Task: estimate the result of a mean-field microkinetic model on r2SCAN+rVV10//rev-vdW-DF2 (worse than guessing on published processes) for thermal ALD of Ru on Ru(0001) from Ru(hfac)2(CO)2, then CH3CH(CH3)OH (doses: 10 Pa for 2 s then 100 Pa for 10 s, with 5 s purges, hfac: hexafluoroacetylacetonate) (remark: this model missed its lab check; the model has no sink for the precursor's carbon, so any that stays limits growth; no growth of Ru, with solid C favoured; that may be false, as this functional puts deposition too far uphill).
Answer: net growth per cycle (GPC) of Ru at 100 °C 0.00 atoms/nm², net growth per cycle (GPC) of Ru at 200 °C 0.00 atoms/nm², net growth per cycle (GPC) of Ru at 300 °C 0.00 atoms/nm² and net growth per cycle (GPC) of Ru at 400 °C 0.00 atoms/nm²